4H-SiC, cobalt at the silicon position, 4H polytype, charge 0, spin 1/2, on the hexagonal site of Si, about Cs symmetry, nucleus: Si with 4 C at 1.88 to 1.89 Å, 3.12 Å from the atom with the most spin, mean of 3 alike; DD-PBE0 on HSE06 geometries (remark: may be spin-contaminated); spin density integrated over the atom's Voronoi cell: 0.014 electrons